First-principles data

SevenNet-0 (machine-learned potential) run on NbCu (P-6m2) finished: lowest ω_opt(Γ) (< 0 if imaginary) = 83.93 1/cm
PET-MAD-S 1.6 (machine-learned potential) run on HfTa2NbSi4 (Pmm2) finished: lowest ω_opt(Γ) (< 0 if imaginary) = -101.7 1/cm
PET-OMAD-S (machine-learned potential) run on LiRhCuBi (F-43m) finished: lowest ω_opt(Γ) (< 0 if imaginary) = 93.03 1/cm
PBE run on Be2Ta (Fd-3m), at 12 GPa finished: lowest ω_opt(Γ) (< 0 if imaginary) = 185.3 1/cm
PBEsol run on baddeleyite-type HfO2 finished: lowest ω_opt(Γ) (< 0 if imaginary) = 118.2 1/cm, average high-frequency dielectric constant = 4.892, direction-averaged n(0) = 2.212; vs experiment: HfO2 (monoclinic, P21/c): refractive index = 1.89 (film, at 630 nm, sputtered 180 min, 780 nm thick, spectrophotometry); HfO2 (phase not stated): electronic permittivity = 4 (from refractive index squared)
rev-vdW-DF2 run on Cd3ZnSe4 (P3m1) finished: lowest ω_opt(Γ) (< 0 if imaginary) = -72.52 1/cm
MACE-MPA-0 (machine-learned potential) run on Ir4In5Ga3 (P-43m) finished: lowest ω_opt(Γ) (< 0 if imaginary) = 42.55 1/cm
PET-OMat-S (machine-learned potential) run on In2MoO6 (P-31m) finished: lowest ω_opt(Γ) (< 0 if imaginary) = 38.31 1/cm
AM05 run on In2AsSb (P3m1), under 3 GPa pressure finished: lowest ω_opt(Γ) (< 0 if imaginary) = 25.89 1/cm
PBE run on Pd2Si (Pnma) finished: lowest ω_opt(Γ) (< 0 if imaginary) = 57.25 1/cm
PBE run on Cd3S2Se (P-3m1) finished: lowest ω_opt(Γ) (< 0 if imaginary) = 38.44 1/cm
MACE-MPA-0 (machine-learned potential) run on PtAl2 (P4/mmm) (remark: doubtful: it relaxed to a cell whose proportions differ from the given one's by over 8%) finished: lowest ω_opt(Γ) (< 0 if imaginary) = 88.22 1/cm
EAM (force field) run on TaWMoNi (F-43m) finished: lowest ω_opt(Γ) (< 0 if imaginary) = 160.6 1/cm
r2SCAN run on Bi2S3, nanosheet, strained +2% along both in-plane axes finished: lowest ω_opt(Γ) (< 0 if imaginary) = 27.17 1/cm
PBEsol run on half-Heusler LiZnAs (F-43m) finished: lowest ω_opt(Γ) (< 0 if imaginary) = 182.8 1/cm
PBE run on TiO2 (P4_2/nmc) finished: lowest ω_opt(Γ) (< 0 if imaginary) = -61.79 1/cm